First-principles data

PBEsol+DMFT run on VCs2F4 in I4/mmm (remark: not the ground state) finished: long-time d-shell moment in the paramagnet (maximum over sites) = 2.971 μ_B, maximum short-time (τ = 0) d-shell moment = 3.005 μ_B
GGA-PBEsol run on WLuN3 in C2/c finished: E_f = -1.05 eV per atom
rev-vdW-DF2 run on NbTi2Sb in P4/mmm (remark: doubtful: it includes the strain energy of another functional's geometry) finished: E_f = -0.36 eV per atom
PET-OMat-S (machine-learned potential) run on SnSi5 in Cmc21, neutral vacancy on the silicon sublattice (VSi) (site 3 of 5), tin-rich, 36 atoms/cell (remark: doubtful: a label or description may not fit the structure that was computed) finished: defect formation energy = 2.82 eV
PET-OMAD-S (machine-learned potential) run on SnIn4Te5 in I4/mmm finished: K0 = 44 GPa
GGA-PBEsol run on AlIrNbLi in F-43m, (110) surface plane, 4.3 Å thick layer finished: calculated E_gap = 0.00 eV
GGA-PBEsol run on MgBa5 in C2/m, (100) surface plane, 6.8 Å thick layer finished: WF = 2.49 eV
DFT-LDA run on Ru3Nb in I4/mmm finished: calculated E_gap = 0.00 eV [experimental value: Ru3Nb (phase not stated): band gap 0 eV (a metal, no gap)]
PET-MAD-S 1.6 (machine-learned potential) run on RuLa in P63/mmc, (11-20) surface plane, 7.3 Å thick layer finished: E_surf = 1.14 J m⁻²
RS-DDH run on HgCuAgSiS4 in I-4 finished: calculated maximum bandgap in the neighbourhood of the Fermi energy = 1.348 eV, calculated electronic gap between occupied and empty levels = 1.348 eV
TM run on Al3MgCa2 in R-3m, tin substitutional on aluminum (SnAl), 1 in every 24 substituted (remark: doubtful: it includes the strain energy of another functional's geometry) finished: energy of substitution = -0.68 eV
HSE run on NbVMoSi in Ama2 finished: E_f = -0.49 eV per atom
PET-OMat-S (machine-learned potential) run on AlHf4C3 in P63/mmc finished: E_f = -0.89 eV per atom
HSE06+D3(BJ) run on Pt2SSe2Te in Pm, Sb substituting for Te (site 2 of 2), 1 in 4 finished: near-Fermi-level density of states (DOS, window half-width ≈ 0.4 eV) = 0.134 states/eV per atom
GGA-PBEsol run on Nb2SnBaO8 in P-1, neutral vacancy on the niobium sublattice (VNb), 36 atoms per supercell, pure elements as reference finished: defect formation energy = 12.18 eV
r²SCAN run on Pt4Cu in R-3m finished: unit-cell edge length a = 2.747 Å, c-axis lattice parameter = 33.69 Å, theoretical density = 19.10 g/cm³, nearest-neighbor distance averaged over all atoms = 2.673 Å, shortest interatomic distance d_min = 2.625 Å
SevenNet-l3i5 (machine-learned potential) run on ordered Ga0.6Al0.4As in I-4m2, (100) surface plane, 6.0 Å thick layer finished: E_surf = 0.62 J m⁻²
HSE run on ZnMg5O6 in P4/mmm, gold substitutional on zinc (AuZn), 1 in every 4 substituted (remark: doubtful) finished: M_tot per cell = 0.000 μ_B, highest spin moment of any atom = 0.000 μ_B
v2-sregTM run on AlPt2LaSi in P4/nmm, neutral vacancy on the platinum sublattice (VPt) (4-fold site), 40-atom host supercell finished: near-Fermi-level density of states (DOS, window half-width ≈ 0.4 eV) = 0.652 states/eV per atom
N12-SX run on Rb4SeTe in R-3m, (11-20) surface, 8.7 Å film finished: conduction band minimum below the vacuum level = 1.51 eV
r²SCAN run on Nb2Ti3C4 in C2/m, (001) surface plane, 19.6 Å thick layer finished: E_surf = 2.50 J m⁻²
optB88-vdW run on ZrW2MoN2 in P4mm, B substituting for N (next to 1 Mo and 5 W), 25% B finished: near-Fermi-level density of states (DOS, window half-width ≈ 0.4 eV) = 0.662 states/eV per atom
HSE run on PdAl in P213, Mg substituting for Pd, 1 in 16 finished: near-Fermi-level density of states (DOS, window half-width ≈ 0.4 eV) = 0.141 states/eV per atom
vdW-DF3-opt1 run on GaW2Si3 in P4mm, neutral tungsten-on-gallium antisite defect (WGa), 24 atoms per supercell, pure elements as reference (remark: doubtful: it includes the strain energy of another functional's geometry) finished: defect formation energy = 1.54 eV